{"formula": "AlN", "case": "carbon–carbon defect pair (CN–CN), charge -1, spin 1/2, about Cs symmetry, nucleus: Al with 3 N at 1.90 to 1.91 Å and 1 C at 1.91 Å, 3.63 Å from the atom with the most spin, mean of 2 alike", "xc": "r²SCAN on HSE06 geometries", "remark": "the isotropic part lacks core polarization", "isotropic component of the aluminum-27 hyperfine interaction [MHz]": -17.9, "²⁷Al dipolar hyperfine coupling b (A∥ = a_iso + 2b) [MHz]": 0.68}